Simulation summary

When monoclinic Mo4SSe7 (Pm) (ε = +2% along [100], all other strain components zero) is calculated with rVV10, the hole effective mass (harmonic mean over directions) is 0.915 m₀, the ΔE vs. the undeformed cell is 4.148 meV/atom and the uniaxial stress σ (positive in tension) is 3.098 GPa.